Within r²SCAN+D3(BJ), Na substituting for Ca (4-fold site) in Ca3SnF2 (Cmcm) (1 in 12) is found to have a net spin moment of the cell of 1 μB and a largest spin moment on one atom of 0.179 μB.

Pb substituting for Ga in MnGaGe (P4/nmm) (1 in 8) was studied in DFT (PBEsol) (remark: doubtful), where its net spin moment of the cell equals 12.31 μB.

The point defect Sb_S (site 1 of 2) in ordered AgAlS1.5Se0.5 (C2, No. 5) (sublattice concentration 1/12) was studied in DFT-LDA (remark: doubtful), where its net spin moment of the cell equals 0.003 μB and its largest spin moment on one atom equals 0.000 μB.

The neutral point defect Ba_i in BaHAt (P4/nmm, No. 129) (24-atom simulation cell) was studied in rVV10 (remark: doubtful: the moment doesn't fit the electron count, so bands are partly filled on this k-mesh), where its net spin moment of the cell equals 1.482 μB and its largest spin moment on one atom equals 0.111 μB.

Within DFT (PBEsol), Pb substituting for Cu in CuBC4N4 (P-43m) (1 in 4) is found to have a net spin moment of the cell of 1 μB and a largest spin moment on one atom of 0.158 μB.

Within vdW-DF, the point defect Au_Sn in rutile SnO2 (P4_2/mnm, No. 136) (sublattice concentration 1/8) (remark: doubtful) is found to have a net spin moment of the cell of 0.469 μB and a largest spin moment on one atom of 0.165 μB.

Within DFT (PBEsol), the neutral point defect V_In (site 2 of 2) in In2GaN3 (P31m, No. 157) (36-atom simulation cell) (remark: doubtful: the moment doesn't fit the electron count, so bands are partly filled on this k-mesh) is found to have a net spin moment of the cell of 2.847 μB and a largest spin moment on one atom of 0.373 μB.

Within r2SCAN meta-GGA, the neutral point defect V_Al (site 4 of 7) in Al7P4As3 (Cm, No. 8) (42-atom simulation cell) is found to have a net spin moment of the cell of 3 μB and a largest spin moment on one atom of 0.374 μB.

A neutral As vacancy (site 2 of 3) in GaAlBAs3 (Cm) (36-atom cell) was studied in DFT (PBEsol) (remark: doubtful: the moment doesn't fit the electron count, so bands are partly filled on this k-mesh), where its net spin moment of the cell equals 0.663 μB and its largest spin moment on one atom equals 0.103 μB.

Within DFT-LDA, the point defect Pb_Bi (site 2 of 3) in ordered Ba0.5Sr0.5MgBi2 (I4mm, No. 107) (sublattice concentration 1/20) (remark: doubtful) is found to have a net spin moment of the cell of 0.174 μB and a largest spin moment on one atom of 0.010 μB.

Within AM05+U, the neutral point defect Li_i in Mg2RuFeO6 (R3, No. 146) (40-atom simulation cell) (remark: doubtful: the moment doesn't fit the electron count, so bands are partly filled on this k-mesh) is found to have a net spin moment of the cell of 25.24 μB and a largest spin moment on one atom of 4.229 μB.

Within r²SCAN+D3(BJ)-ATM, Ga substituting for Mg in karrooite (MgTi2O5) (Cmcm) (16.7% Ga) is found to have a net spin moment of the cell of 1 μB and a largest spin moment on one atom of 0.088 μB.

Within SCAN+rVV10, the neutral point defect V_Ag (11-fold site) in Ag5InF8 (I-4, No. 82) (28-atom simulation cell) is found to have a net spin moment of the cell of 1 μB and a largest spin moment on one atom of 0.479 μB.

Within TM, the point defect Ga_Al (next to 9 Al and 3 Ni) in NiAl (P-3m1, No. 164) (sublattice concentration 1/27) (remark: doubtful: the cells may be in different spin or electronic states, so their differences needn't come from the stated change) is found to have a net spin moment of the cell of 8.625 μB.

Within HSE03, the neutral point defect Ti_Cr (next to 3 C and 3 N) in Ti4Cr2C3N3 (P3m1, No. 156) (48-atom simulation cell) is found to have a net spin moment of the cell of 17.13 μB and a largest spin moment on one atom of 2.522 μB.

Within AM05, the point defect Ir_Ta in orthorhombic LaTaO4 (sublattice concentration 1/4) is found to have a net spin moment of the cell of 1.999 μB and a largest spin moment on one atom of 1.026 μB.

The point defect Hf_Bi (site 2 of 2) in Y3BiO7 (P-1, No. 2) (sublattice concentration 1/4) was studied in DFT (PBEsol), where its net spin moment of the cell equals 1 μB and its largest spin moment on one atom equals 0.137 μB.

The neutral point defect Si_Cu in wurtzite-stannite Cu2MnSiS4 (32-atom simulation cell) was studied in DFT (PBEsol), where its net spin moment of the cell equals 19 μB and its largest spin moment on one atom equals 4.062 μB.

The neutral point defect V_O in MnO (R-3m, No. 166) (28-atom supercell at -3.6% (0001) epitaxial strain) was studied in DFT-LDA, where its net spin moment of the cell equals 0.000 μB and its largest spin moment on one atom equals 4.554 μB.

The point defect Mn_Cu (site 2 of 4) in Cu3In2GaSe6 (C2, No. 5) (sublattice concentration 1/6) was studied in DFT-LDA (remark: doubtful: the moment doesn't fit the electron count, so bands are partly filled on this k-mesh), where its net spin moment of the cell equals 4.374 μB and its largest spin moment on one atom equals 3.894 μB.

Within PBEsol+SOC, the point defect Co_Zn in Cu2ZnSnS4 (I-4, No. 82) (sublattice concentration 1/4) is found to have a net spin moment of the cell of 2.995 μB, a largest spin moment on one atom of 2.044 μB and a largest orbital moment on one atom, in size of 0.129 μB.

Within DFT-LDA, the point defect P_O (site 2 of 4) in CaAl2O4 (P2_1/m, No. 11) (12.5% P-doped) (remark: doubtful) is found to have a net spin moment of the cell of 0.092 μB and a largest spin moment on one atom of 0.068 μB.

The point defect Cd_V in V2SiO5 (I4_1/amd, No. 141) (sublattice concentration 1/8) was studied in TASK, where its net spin moment of the cell equals 13 μB and its largest spin moment on one atom equals 2.109 μB.

Within r2SCAN meta-GGA, the neutral point defect V_Ti (site 2 of 2) in Cu2Ti3O8 (C2/m, No. 12) (26-atom simulation cell) (remark: not the ground state) is found to have a net spin moment of the cell of 4 μB and a largest spin moment on one atom of 0.924 μB.

Si substituting for Al in Rb6AlSb3 (P21/m) (1 in 4) was studied in HISS (remark: doubtful), where its net spin moment of the cell equals 1 μB.

A neutral F vacancy (site 1 of 3) in a sheet of Ge2SnF8 (33-atom cell) was studied in DFT (PBEsol), where its net spin moment of the cell equals 1 μB and its largest spin moment on one atom equals 0.216 μB.

Within HSE06 hybrid DFT, the neutral point defect V_In (site 1 of 2) in In2Al2BAs5 (R3m, No. 160) (40-atom simulation cell) (remark: doubtful) is found to have a net spin moment of the cell of 0.500 μB and a largest spin moment on one atom of 0.094 μB.

The point defect P_Ni in BaNiO3 (P6_3mc, No. 186) (25% P-doped) was studied in DFT (PBEsol), where its net spin moment of the cell equals 1 μB and its largest spin moment on one atom equals 0.582 μB.

Within r²SCAN+rVV10, Fe substituting for Pd in Na2PdH4 (I4/mmm) (1 in 4) is found to have a net spin moment of the cell of 2 μB and a largest spin moment on one atom of 1.742 μB.

Within r²SCAN+rVV10, the point defect Zr_Ni in gamma-Ni2SiO4 (sublattice concentration 1/16) is found to have a net spin moment of the cell of 28 μB and a largest spin moment on one atom of 1.672 μB.

The point defect Pt_W (next to 6 Se) in ordered W0.75Mo0.25Se0.75Te1.25 (P3m1, No. 156) (sublattice concentration 1/9) was studied in rVV10 (remark: doubtful: the moment doesn't fit the electron count, so bands are partly filled on this k-mesh), where its net spin moment of the cell equals 1.007 μB and its largest spin moment on one atom equals 0.323 μB.

Within vdW-DF-cx, a neutral Ba vacancy (12-fold site) in Ba2Ta2O7 (Cmcm) (44-atom cell) (remark: doubtful: the moment doesn't fit the electron count, so bands are partly filled on this k-mesh) is found to have a net spin moment of the cell of 1.063 μB and a largest spin moment on one atom of 0.100 μB.